Simulation summary

compound & space group & case & method & result \\
\hline
MgCd$_2$CuO$_4$ & Cmmm & - & PBEsol+SOC & theoretical E$_g$ 0.20 eV \\
SrLaIr2Ga2 & P-3m1 & (11-20) surface, 8.6 Å film & vdW-DF-cx & electron work function 2.65 eV \\